Formula	Symmetry	System	Functional	Work function [eV]
Au4Ga3	I4/mmm	(101) surface, ending in half a plane of Ga over Au	r2SCAN	4.4
Cr3Rh	Pm-3n	(111) surface, ending in Rh over 3 Cr	r2SCAN	4.1
CaWB3	P21/m	(001) surface, ending in B over B	r2SCAN	4.4
AuNi₂Y₂ (110) surface	Cmmm, #65	outermost layer Y, subsurface Ni	r2SCAN	3.0
YPdSi2	Pnma	(100) surface, ending in Y over Si	r2SCAN	3.7
Hf₆N₈Sc (100) surface	Fm-3m, #225	outermost layer ScHf₂N₄, subsurface Hf₄N₄	r2SCAN	2.7
LaAuSn	P63mc	(10-12) surface, ending in half a plane of Au over Sn and 2 La	r2SCAN	3.2
Cu2SnO3	Imm2	(100) surface, ending in Cu2SnO3 over Cu2SnO3	r2SCAN	4.9
Ba₂Ga₃Pd₂ (100) surface	C2/m, #12	outermost layer a half layer of Ga, subsurface Pd	r2SCAN	2.8
NiSn₃Sr (001) surface	I4mm, #107	outermost layer Sr, subsurface Sn	r2SCAN	2.5
Ti3Sn	Pm-3m	(110) surface, ending in half a plane of Ti over TiSn	r2SCAN	3.7
AgMg₄Zr (001) surface	P4/mmm, #123	outermost layer Mg, subsurface Ag	r2SCAN	3.0
Cu₂NiZn₅ (101) surface	I4/mmm, #139	outermost layer Zn, subsurface Cu, Zn and Ni	r2SCAN	4.3
La₅Si₃ (101) surface	I4/mcm, #140	outermost layer La, subsurface La and Si	r2SCAN	2.6
Cu2GaAlTe4	I-42m	(101) surface, ending in half a plane of Ga over Te	r2SCAN+rVV10	5.2
As₃Mn₄ (001) surface	C2/m, #12	outermost layer a half layer of Mn, subsurface MnAs	r2SCAN	4.0